Simulation summary

When BiMgTeO$_6$ (P$\bar{3}$1c, No. 163) is calculated with r2SCAN (remark: has imaginary modes; may be too low, without LO-TO splitting), the phonon cut-off frequency ν$_{max}$ is 699 cm⁻¹. We ran r2SCAN+U on NaGe$_2$VO$_6$ (C2/c, No. 15) and found that its rms atomic displacement of sodium per Cartesian direction at 298 K is 0.110 Å, its rms atomic displacement of germanium per Cartesian direction at 298 K is 0.066 Å, its rms atomic displacement of vanadium per Cartesian direction at 298 K is 0.065 Å and its rms atomic displacement of oxygen per Cartesian direction at 298 K is 0.087 Å. We ran r2SCAN+rVV10 and r2SCAN on Bi3SbS6 (P21/m) and found that its ν of the strongest IR band is 94 cm⁻¹, its maximum IR mode intensity is 2899 km/mol, its total intensity of the IR-active modes is 8302 km/mol and its highest LO frequency of the IR-active modes is 312 cm⁻¹. We ran r2SCAN on LaNiSi$_2$ (Cmcm, No. 63) and found that its superconducting transition temperature for μ* = 0.10 is 1.1 K and its superconducting transition temperature for μ* = 0.16 is 0.16 K. We ran r2SCAN on In$_2$Ge$_2$O$_7$ (Fd$\bar{3}$m, No. 227) and found that its rms atomic displacement of indium per Cartesian direction at 0 K is 0.037 Å, its rms atomic displacement of germanium per Cartesian direction at 0 K is 0.032 Å and its rms atomic displacement of oxygen per Cartesian direction at 0 K is 0.053 Å. When GdBi$_2$O$_4$Br (P4/mmm, No. 123) (T = 600 K) is calculated with r2SCAN, the cubic force at classical thermal amplitudes (% of harmonic) is 22, the four-phonon scattering as a percentage of all scattering of heat-carrying phonons is 17 and the tunnelling contribution as a percentage of thermal conductivity is 10. We ran r2SCAN on NbO2 (I41/a) and found that its average phonon frequency of the Nb atoms is 239 cm⁻¹ and its average phonon frequency of the O atoms is 429 cm⁻¹. We ran r2SCAN on Na$_2$MgCl$_4$ (Pbam, No. 55) and found that its electron–LO-phonon coupling constant α$_e$ is 3.23, its polaronic binding energy of a conduction electron is 109 meV, its m*$_{pol}$ (electron) is 0.79 m0, its hole Fröhlich coupling constant is 10.0 and its ⟨ħω_LO⟩ is 32 meV.